{"compound": "FrNa₂AsS₄", "space_group": "I4̄2m", "system": "(100) facet, 10.8 Å thick film", "method": "HSE06", "surface energy γ [J m-2]": 0.23}
{"compound": "GeSi₃C₃Sn", "space_group": "Amm2", "system": "(010) facet, 17.2 Å thick film", "method": "r2SCAN+SOC", "surface energy γ [J m-2]": 1.52}
{"compound": "MnFe₄PtNi₂", "space_group": "Cm", "system": "(010) facet, 4.1 Å thick film", "method": "PBEsol", "surface energy γ [J m-2]": 2.41}
{"compound": "Ta2NbRu", "space_group": "Fm-3m", "system": "(110) surface, 9.0 Å film", "method": "PBEsol", "surface energy γ [J m-2]": 2.81}
{"compound": "MgHg₂S₃", "space_group": "Imm2", "system": "(010) facet, 18.4 Å thick film", "method": "revTPSS", "remark": "doubtful: it includes the strain energy of another functional's geometry", "surface energy γ [J m-2]": 0.18}
{"compound": "Ni₃Te₂Se₄", "space_group": "C2/m", "system": "(010) facet, 3.7 Å thick film", "method": "PBEsol", "surface energy γ [J m-2]": 0.62}
{"compound": "rock-salt SrS", "space_group": "Fm3̄m", "system": "(110) facet, 6.3 Å thick film", "method": "MACE-MPA-0 (machine-learned potential)", "surface energy γ [J m-2]": 0.86}
{"compound": "Ca₃PdIn₃Ge₂", "space_group": "P6̄2m", "system": "(101̄0) facet, 18.9 Å thick film", "method": "PET-OMat-S (machine-learned potential)", "surface energy γ [J m-2]": 0.77}
{"compound": "SrPd2GaSn", "space_group": "P4/nmm", "system": "(100) surface, 9.2 Å film", "method": "LDA", "remark": "doubtful: it includes the strain energy of another functional's geometry", "surface energy γ [J m-2]": 1.10}
{"compound": "RbMnSe2", "space_group": "I-4m2", "system": "(100) surface, 5.9 Å film", "method": "PBEsol+SOC", "surface energy γ [J m-2]": 0.46}
{"compound": "CdZn₄Se₂Te₃", "space_group": "Cm", "system": "(010) facet, 8.5 Å thick film", "method": "Stillinger-Weber (force field)", "surface energy γ [J m-2]": 0.76}
{"compound": "La₂AsTe", "space_group": "P4/mmm", "system": "(110) facet, 9.4 Å thick film", "method": "HSE06", "remark": "doubtful: it includes the strain energy of another functional's geometry", "surface energy γ [J m-2]": 0.45}
{"compound": "TaMo5", "space_group": "P-3m1", "system": "(10-10) surface, 11.6 Å film", "method": "HSE06", "remark": "doubtful: it includes the strain energy of another functional's geometry", "surface energy γ [J m-2]": 3.37}
{"compound": "LiNbOsSn", "space_group": "F4̄3m", "system": "(110) facet, 6.7 Å thick film", "method": "HSE06", "remark": "doubtful: it includes the strain energy of another functional's geometry", "surface energy γ [J m-2]": 2.24}
{"compound": "NaHF2", "space_group": "Pnnm", "system": "(001) surface, 5.2 Å film", "method": "BLYP", "remark": "doubtful: it includes the strain energy of another functional's geometry", "surface energy γ [J m-2]": 0.27}
{"compound": "Mg₂La₃In₄", "space_group": "C2/m", "system": "(010) facet, 5.0 Å thick film", "method": "PET-OMAD-S (machine-learned potential)", "surface energy γ [J m-2]": 0.72}
{"compound": "HfAg", "space_group": "P4/nmm", "system": "(001) surface, 13.1 Å film", "method": "PET-OMat-S (machine-learned potential)", "surface energy γ [J m-2]": 2.40}
{"compound": "YHfPt₄Ga₂", "space_group": "P6̄m2", "system": "(112̄0) facet, 8.6 Å thick film", "method": "HISS", "remark": "doubtful: it includes the strain energy of another functional's geometry", "surface energy γ [J m-2]": 1.75}
{"compound": "TiRu5Si4", "space_group": "P4/mmm", "system": "(101) surface, 8.6 Å film", "method": "PBEsol", "surface energy γ [J m-2]": 2.91}
{"compound": "HgZn₂S₃", "space_group": "Fdd2", "system": "(010) facet, 11.7 Å thick film", "method": "PBEsol", "surface energy γ [J m-2]": 0.37}
{"compound": "Pt₃Cu₇", "space_group": "C2/m", "system": "(010) facet, 7.5 Å thick film", "method": "optPBE-vdW", "remark": "doubtful: it includes the strain energy of another functional's geometry", "surface energy γ [J m-2]": 1.71}
{"compound": "Ni₂SnSb", "space_group": "Pmmn", "system": "(001) facet, 13.5 Å thick film", "method": "LDA", "remark": "doubtful: it includes the strain energy of another functional's geometry", "surface energy γ [J m-2]": 1.35}
{"compound": "NbMnAs", "space_group": "P6̄2m", "system": "(101̄0) facet, 22.3 Å thick film", "method": "HSE12s", "remark": "not the ground state; doubtful: it includes the strain energy of another functional's geometry", "surface energy γ [J m-2]": 1.36}
{"compound": "CaAgBi", "space_group": "P6₃mc", "system": "(101̄0) facet, 16.7 Å thick film", "method": "PBEsol", "surface energy γ [J m-2]": 0.89}
{"compound": "KLiS", "space_group": "P63/mmc", "system": "(11-20) surface, 10.4 Å film", "method": "BEEF-vdW", "surface energy γ [J m-2]": 0.52}
{"compound": "PbCd₃S₄", "space_group": "Cm", "system": "(010) facet, 10.5 Å thick film", "method": "HSE06", "surface energy γ [J m-2]": 0.28}
{"compound": "AgSn₂As₃", "space_group": "Cc", "system": "(010) facet, 6.4 Å thick film", "method": "PET-OMat-S (machine-learned potential)", "surface energy γ [J m-2]": 0.43}
{"compound": "Al₃PAs₂", "space_group": "C2", "system": "(100) facet, 17.8 Å thick film", "method": "PBEsol", "surface energy γ [J m-2]": 0.89}
{"compound": "perovskite InCrO₃", "system": "(001) facet, 10.3 Å thick film", "method": "HSE06", "remark": "not the ground state", "surface energy γ [J m-2]": 1.59}
{"compound": "RbReO4", "space_group": "I41/a", "system": "(001) surface, 13.0 Å film", "method": "SevenNet-0 (machine-learned potential)", "surface energy γ [J m-2]": 0.15}
{"compound": "c-BAs", "system": "(110) facet, 6.8 Å thick film", "method": "PBEsol", "surface energy γ [J m-2]": 1.68}
{"compound": "Mg₂HfZn₃", "space_group": "P4/mmm", "system": "(110) facet, 8.9 Å thick film", "method": "mBEEF", "remark": "doubtful: it includes the strain energy of another functional's geometry", "surface energy γ [J m-2]": 1.13}